Computed values

Within r2SCAN+SOC, Sr substituting for U in USi3 in Pm-3m (1 in 8) is found to have a DOS near EF (about ±0.4 eV) of 0.764 states/eV per atom.

Within r²SCAN, a neutral titanium-site vacancy in TiMo7 in R-3m, rhombohedral (32-site supercell) is found to have a DOS near EF (about ±0.4 eV) of 0.634 states/eV per atom.

Within HSE, Mg substituting for Li in LiCaSi2 in Pnma (25% Mg) is found to have a DOS near EF (about ±0.4 eV) of 0.192 states/eV per atom.

A neutral silver-site vacancy (site 3 of 3) in Ag3Al5 in P4mm, tetragonal (32-site supercell) was studied in r²SCAN, where its DOS near EF (about ±0.4 eV) equals 0.289 states/eV per atom.